First-principles data

Formula; Case; Method; Remark; Zn 2p XPS binding energy shift vs. the mean over Zn atoms in the defect-free film [eV]
amorphous InGaZnO₄ quenched at 270 K/ps; "Zn atom (neighbours O at 1.92, 1.95 and 1.97 Å; H at 1.71 Å; nearest metal In at 2.90 Å; 1.71 Å from the defect) at interstitial H (charge -1; as H on metal; nearest metals Zn at 1.7 Å, In at 1.9 Å, Ga at 2.9 Å, In at 3.1 Å and Ga at 3.5 Å)"; r2SCAN ΔSCF; "not checked against measurements; a learned potential made the glass; usually not the lowest form at this charge; includes a lasting rearrangement of the glass; without the cell's charged background, about 0.2 eV higher per unit of positive charge"; -0.34